Simulation summary

- PtNiCu₂Al₆ (space group P3m1, no. 156), indium at the aluminum position (site 6 of 6), 1 out of 24: DFT (PBEsol) substitution energy 0.76 eV